VFe5Al4 (space group P4/mmm) / r2SCAN / magnetic moment 0.26 μB per atom
La4AsP3 (space group Cmmm) / r2SCAN+rVV10 / N_5d(EF) of La in states/(eV·La atom) 0.010 / N_4f(EF) of La in states/(eV·La atom) 0.004 / N_4s(EF) of As in states/(eV·As atom) 0.00 / N_4p(EF) of As in states/(eV·As atom) 0.024 / N_3p(EF) of P in states/(eV·P atom) 0.018
K2ZrGe2O7 (space group C2/c) / r2SCAN / n(K 3p) per atom summed over filled states 6.0 / DOS-weighted average of E − E_VBM over occupied K 3p states -11.28 eV / n(Zr 4d) per atom summed over filled states 1.7 / DOS-weighted average of E − E_VBM over occupied Zr 4d states -2.71 eV / n(Ge 4s) per atom summed over filled states 0.5 / DOS-weighted average of E − E_VBM over occupied Ge 4s states -6.61 eV
Ho3CuSnS7 (space group P63) / r2SCAN (remark: 4f levels left out) / E_above_hull 21 meV atom⁻¹ / volumetric mass density 5.92 g/cc / formation energy with SOC -1.652 eV atom⁻¹; vs lab value: density = 6.01 g/cm³ (hexagonal, calculated from X-ray cell)